DFT results

HfF4(-111) facet, top Hf atom (originally bonded to 6 F) carrying 2 acac (the surface has 2 F fewer), lateral cell area of 1.78 nm²
functional: r2SCAN+rVV10
q_Bader(Hf): 2.86 e
total ligand charge by Bader partitioning: -1.16 e
outward displacement of the Hf atom: 0.14 Å
smallest bond length linking the hafnium atom to the surface: 2.19 Å
number of remaining Hf–surface bonds: 4